crystal & space group & case & method & lowest optical phonon at the zone centre (negative if imaginary) [cm⁻¹] \\
\hline
NiCu2Al & F-43m & at 6 GPa & PET-MAD-S 1.6 (machine-learned potential) & 192.6 \\
Ca6MgTl & R-3m & - & SevenNet-l3i5 (machine-learned potential) & 23.81 \\
Al4P3As & Pm & - & PET-MAD-S 1.6+D3(BJ) (machine-learned potential) & 89.85 \\
B2 MgLa & Pm-3m & -2% biaxial strain in the (001) plane & DFT (PBE) & 198.3 \\
WMoS2Se2 & - & nanosheet, both in-plane lattice constants changed by +2.25% & DFT (r2SCAN) & 112.6 \\
Ti2GaAl & P4/mmm & - & DFT (LDA) & 158.8 \\
LiAg2BN2 & I4/mmm & - & PET-OMat-S (machine-learned potential) & -189.0 \\
Cd6S2Se3Te & P31m & - & Stillinger-Weber (force field) & 74.25 \\
Pb2SSe & R-3m & shear strain of +3% between the [1-100] and [0001] directions & RPBE & 25.15 \\
thallium indium disulfide-II & - & shear strain of +2.25% between the [0001] and [11-20] directions & DFT (PBEsol) & 41.81 \\
SrAgAs & P63/mmc & under uniaxial strain of -1.2% in the [1-100] direction & MACE-MPA-0 (machine-learned potential) & 58.91 \\
2H-SiC & P63mc & - & CHGNet 0.3.0 (machine-learned potential) & 158.2 \\